Computed values

compound & symmetry & theory & result \\
\hline
Hf₂Mn₃Al & No. 194 & r2SCAN & partial DOS of Hf 5d states at EF per eV and Hf atom 0.81; partial DOS of Mn 3d states at EF per eV and Mn atom 0.50; partial DOS of Al 3p states at EF per eV and Al atom 0.21 \\
K2InAs2 & C2/m & r2SCAN+rVV10 & partial DOS of In 5s states at EF per eV and In atom 0.032; partial DOS of In 5p states at EF per eV and In atom 0.063; partial DOS of As 4s states at EF per eV and As atom 0.014; partial DOS of As 4p states at EF per eV and As atom 0.33 \\
ZrTi₄Ru & No. 12 & r2SCAN & partial DOS of Zr 4d states at EF per eV and Zr atom 0.62; partial DOS of Ti 3d states at EF per eV and Ti atom 0.94; partial DOS of Ru 4d states at EF per eV and Ru atom 0.16 \\
NaLi₄Cu₃F₁₂ & No. 204 & r2SCAN & partial DOS of Cu 3d states at EF per eV and Cu atom 2.33; partial DOS of F 2p states at EF per eV and F atom 0.66 \\
ordered CuTe₀.₅Se₀.₅ & No. 160 & r2SCAN & partial DOS of Cu 3d states at EF per eV and Cu atom 0.48; partial DOS of Te 5s states at EF per eV and Te atom 0.015; partial DOS of Te 5p states at EF per eV and Te atom 1.17; partial DOS of Se 4p states at EF per eV and Se atom 0.88 \\
GdPt2Sn & P63/mmc & r2SCAN & partial DOS of Gd 5d states at EF per eV and Gd atom 0.50; partial DOS of Gd 4f states at EF per eV and Gd atom 0.029; partial DOS of Pt 5d states at EF per eV and Pt atom 0.19; partial DOS of Sn 5s states at EF per eV and Sn atom 0.035; partial DOS of Sn 5p states at EF per eV and Sn atom 0.54 \\
Y₂Ga₂Sn & No. 127 & r2SCAN & partial DOS of Y 4d states at EF per eV and Y atom 0.52; partial DOS of Ga 4s states at EF per eV and Ga atom 0.016; partial DOS of Ga 4p states at EF per eV and Ga atom 0.14; partial DOS of Sn 5s states at EF per eV and Sn atom 0.051; partial DOS of Sn 5p states at EF per eV and Sn atom 0.13 \\
Mn₂Fe₇ & No. 164 & r2SCAN & partial DOS of Mn 3d states at EF per eV and Mn atom 0.60; partial DOS of Fe 3d states at EF per eV and Fe atom 0.69 \\
Co2NiAl9 & Immm & r2SCAN & partial DOS of Co 3d states at EF per eV and Co atom 0.51; partial DOS of Ni 3d states at EF per eV and Ni atom 0.28; partial DOS of Al 3p states at EF per eV and Al atom 0.18 \\
WMoRhPt & No. 47 & r2SCAN & partial DOS of W 5d states at EF per eV and W atom 0.59; partial DOS of Mo 4d states at EF per eV and Mo atom 0.98; partial DOS of Rh 4d states at EF per eV and Rh atom 0.43; partial DOS of Pt 5d states at EF per eV and Pt atom 0.25 \\
HfNiRhAu & Pmmm & r2SCAN & partial DOS of Hf 5d states at EF per eV and Hf atom 0.11; partial DOS of Ni 3d states at EF per eV and Ni atom 0.16; partial DOS of Rh 4d states at EF per eV and Rh atom 0.032; partial DOS of Au 5d states at EF per eV and Au atom 0.026 \\
MgPdAg₁₄ & No. 38 & r2SCAN & partial DOS of Pd 4d states at EF per eV and Pd atom 0.15; partial DOS of Ag 4d states at EF per eV and Ag atom 0.029 \\
TiRu₃Ga₂ & No. 123 & r2SCAN & partial DOS of Ti 3d states at EF per eV and Ti atom 0.22; partial DOS of Ru 4d states at EF per eV and Ru atom 1.05; partial DOS of Ga 4s states at EF per eV and Ga atom 0.011; partial DOS of Ga 4p states at EF per eV and Ga atom 0.14 \\
Mg₄Zn₃ & No. 139 & r2SCAN & partial DOS of Zn 3d states at EF per eV and Zn atom 0.005 \\
Fe₂Pd₆Al & No. 69 & r2SCAN & partial DOS of Fe 3d states at EF per eV and Fe atom 0.74; partial DOS of Pd 4d states at EF per eV and Pd atom 0.25; partial DOS of Al 3p states at EF per eV and Al atom 0.30 \\
ScCu6Al6 & Immm & r2SCAN & partial DOS of Sc 3d states at EF per eV and Sc atom 0.66; partial DOS of Cu 3d states at EF per eV and Cu atom 0.074; partial DOS of Al 3p states at EF per eV and Al atom 0.23 \\